Simulation summary

Calculations on CsRbSeO3 in P-3m1 with r2SCAN shifted to the HSE06 gap yield an energy at which direct absorption first reaches 1 per micrometre of 5.75 eV, a calculated excess of the optical onset over the energy gap of 0.19 eV, an energy at which direct absorption first reaches 10 per micrometre of 5.76 eV, a linear absorption coefficient (direct transitions, 589 nm) of 0.00 per μm and an ideal solar cell efficiency for a 0.5 μm thick absorber with direct absorption only of 0.0 %. With r2SCAN+rVV10 shifted to the HSE06 gap, we obtain for Rb2Li2P2S6 in C2/m an energy at which direct absorption first reaches 1 per micrometre of 3.85 eV, a calculated excess of the optical onset over the energy gap of 0.36 eV, an energy at which direct absorption first reaches 10 per micrometre of 4.61 eV, a linear absorption coefficient (direct transitions, 589 nm) of 0.00 per μm and an ideal solar cell efficiency for a 0.5 μm thick absorber with direct absorption only of 0.2 %. With r2SCAN+rVV10 shifted to the HSE06 gap, we obtain for MnN2O2 in P2_1/m an energy at which direct absorption first reaches 1 per micrometre of 4.00 eV, a calculated excess of the optical onset over the energy gap of 0.10 eV, an energy at which direct absorption first reaches 10 per micrometre of 4.29 eV, a linear absorption coefficient (direct transitions, 589 nm) of 0.00 per μm and an ideal solar cell efficiency for a 0.5 μm thick absorber with direct absorption only of 0.0 %. With r2SCAN shifted to the HSE06 gap, we obtain for MgAl2O4 in Imma an energy at which direct absorption first reaches 1 per micrometre of 6.70 eV, a calculated excess of the optical onset over the energy gap of 0.07 eV, an energy at which direct absorption first reaches 10 per micrometre of 7.56 eV, a linear absorption coefficient (direct transitions, 589 nm) of 0.00 per μm and an ideal solar cell efficiency for a 0.5 μm thick absorber with direct absorption only of 0.0 %.